Compound; Symmetry; Method; Result
Mg3Cu5; Cmmm; r²SCAN; "wavelength of the reflectance dip 580 nm; reflectance R(λ_dip) 60 %"
F7ScV; Cmcm; r²SCAN+U; "C44 40.7 GPa; C55 81.5 GPa; C66 6.7 GPa"
Ge2PSe3Y6; C2/m; r²SCAN; "Y 4d electron count per atom (filled states) 2.0; Ge 4s electron count per atom (filled states) 1.3; Ge 4s-band center vs. E_F (occupied states) -8.25 eV; Ge 4p electron count per atom (filled states) 3.3; Ge 4p-band center vs. E_F (occupied states) -1.76 eV; P 3p electron count per atom (filled states) 4.0"
CdSeO3 (cadmium selenite); Pnma; r²SCAN; "shear elastic modulus 32.2 GPa; elastic modulus (E) 85.7 GPa; ν 0.33; density ρ 5.84 g cm⁻³; inverse volume compressibility 82.3 GPa; universal elastic anisotropy index 0.60"
HfIrK2O6; Fm-3m; r²SCAN; net magnetization 0.00 μB/atom
C9H14Br2O2; P-1; r²SCAN+rVV10 shifted to the HSE06 gap; "direct absorption edge (α = 1 μm⁻¹) 6.03 eV; calculated energy difference ΔE (absorption onset minus band gap) 0.01 eV; direct absorption edge (α = 10 μm⁻¹) 6.75 eV; α_direct at λ = 589 nm 0.00 per μm; ideal solar cell efficiency for a 0.5 μm thick absorber with direct absorption only 0.0 %"
Sc6P2SeS3; C2/m; r²SCAN; "volume-normalised absorption cross-section of a small spherical particle in water over 400–700 nm 18 μm²/μm³; volume-normalised absorption cross-section of a small spherical particle in water over 700–1350 nm 21 μm²/μm³"
O5SrV2; Pmmn; r²SCAN+U; "electron effective mass along the a axis 1.6 mₑ; electron m* (∥ c) 22 mₑ"
Ag3Ga8Ho3; Immm; r²SCAN; "average volume of holmium atoms by Bader partitioning 17.1 Å3; average volume of silver atoms by Bader partitioning 19.4 Å3; average volume of gallium atoms by Bader partitioning 18.7 Å3"
BMgPt3; C2; r²SCAN; "free-carrier plasma frequency 2.78 eV; root mean square (RMS) electron velocity on the Fermi surface 3.97 ×10⁵ m/s; bulk resistivity × electron mean free path 27.2 ×10⁻¹⁶ Ω m²; lowest free-carrier plasma energy 2.39 eV; maximum Drude plasma frequency 3.44 eV; ρ_0λ along the best axis 18.7 ×10⁻¹⁶ Ω m²"
Ni3Se4 (trinickel tetraselenide); P-1; r²SCAN; ΔH_f -0.32 eV/atom
BiLa4SnTe2; P2/m; r²SCAN+rVV10; "shear elastic modulus 30.4 GPa; elastic modulus (E) 76.8 GPa; ν 0.27; density ρ 6.74 g cm⁻³; inverse volume compressibility 54.5 GPa; universal elastic anisotropy index 1.9"
Bi3MgSc5; P63/mcm; r²SCAN; "μ_0M_s 0.23 T; spin polarization at E_F -13 %"
Cu6F11O; P1; r²SCAN; "C24 -1.8 GPa; C25 -8.0 GPa; C26 -8.8 GPa; C34 -0.5 GPa; C35 -18.5 GPa; C36 3.1 GPa"
Mn3WO6; R3; r²SCAN+U; "electron density-of-states effective mass 2.4 mₑ; CB effective density of states at 300 K 9.5e+19 cm^-3; spacing of the two lowest conduction bands in the spin channel of the CBM 0.29 eV; spin splitting between the conduction band edges 0.14 eV; m_h 3.9 mₑ; density of states effective mass of holes 8.2 mₑ"
AgKPuSe2Te; P21/m; r²SCAN+rVV10; ΔH_f -1.21 eV/atom